trigonal GaIn2N4Y (space group P3m1, No. 156) was studied in rev-vdW-DF2, where its effective mass of electrons equals 0.11 m₀. Within r2SCAN, LiSb3O4Cl2 (space group Amm2) (+3% biaxial strain in the (100) plane, other dimensions held) is found to have a computed lowest direct band-gap energy E_dir of 2.863 eV.